Computed values

TASK run on carbon substituting for oxygen together with added hydrogen near the amorphous Al2O3/amorphous In3GaZn2O8 interface, distance from interface 1 into the amorphous Al2O3: 0.3 Å (remark: one site in one model; shallow levels aren't counted; the passivant doesn't stay bonded at the defect; includes a wider rearrangement of the stack; its depth differs with its charge) finished: stable charge with the Fermi level at the VBM of amorphous In3GaZn2O8 = 7 e, stable charge with the Fermi level at the CBM of amorphous In3GaZn2O8 = 3 e